Cs₂SrI₃Cl (space group Immm), constrained to the Cs₂CaI₃Cl lattice
functional: r²SCAN+D4
remark: without LO-TO splitting
top zone-centre optical mode: 328 cm⁻¹

Au₂GeSSe₂ (space group Cmc2₁)
functional: DFT-HSE06
calculated direct band gap: 1.963 eV

C15 Laves phase TaV₂, (111) biaxial strain, ε = -0.8%
functional: PET-MAD-S 1.6 (machine-learned potential)
strain energy: 1.724 meV atom⁻¹
average in-plane stress (tensile positive): -2.341 GPa

chalcopyrite zinc tin phosphide, under 3 GPa
functional: DFT-r2SCAN
volume change: -3.641 %